Crystal & Symmetry & Theory & Result \\
\hline
C4H12Br4CuN2 & C2/c & r2SCAN+rVV10 & electrons per atom (filled shells, C 2p) 2.8; band centre from the valence band top (filled shells, C 2p) -5.90 eV; electrons per atom (filled shells, Br 4p) 5.6; band centre from the valence band top (filled shells, Br 4p) -1.43 eV \\
Br$_{2}$H$_{2}$I$_{2}$Zr & C2/m & r2SCAN+rVV10 & mean electron mass 0.76 m_e \\
Be$_{2}$O$_{10}$P$_{3}$Rb & C2/c & r²SCAN & nearest neighbours (P–O) 1.50 Å; nearest neighbours (Be–O) 1.60 Å; nearest neighbours (Rb–O) 2.98 Å \\
CeK$_{3}$Pm$_{2}$Se$_{6}$ & C2/m & r2SCAN+rVV10 & electrons per atom (filled shells, K 3p) 6.0; band centre from the valence band top (filled shells, K 3p) -14.36 eV; electrons per atom (filled shells, Ce 5d) 1.7; electrons per atom (filled shells, Ce 4f) 1.2; band centre from the valence band top (filled shells, Ce 4f) -0.23 eV; electrons per atom (filled shells, Pm 5d) 1.8 \\
Sc2AgZn & Fm-3m & r²SCAN & colour CIELAB (L*) 70; colour CIELAB (a*) 3; colour CIELAB (b*) -2; colour CIELAB (C*) 4 \\
BiMnO$_{5}$P & P2$_{1}$/c & r2SCAN+U shifted to the HSE06 gap & refractive index at long wavelengths 1.91; electronic permittivity 3.63; refractive index at 589 nm 1.94; birefringence at long wavelengths 0.042; birefringence at 589 nm 0.048; Abbe number 33 \\
Sc4Te5Se & C2/m & r2SCAN+rVV10 & sunlight absorbed by an opaque piece 63 %; daylight through a 10 nm film 33 %; width of hyperbolic range 0.04 eV; mean interband ε2 from 800 to 2500 nm 2.4 \\
HNi$_{2}$O$_{6}$Te & P1 & r2SCAN+U shifted to the HSE06 gap & computed onset above band gap 0.03 eV; onset of direct absorption at 10 per μm 2.21 eV; direct absorption at 589 nm 0.00 per μm; efficiency of an ideal solar cell 0.5 μm thick by direct absorption 19.5 % \\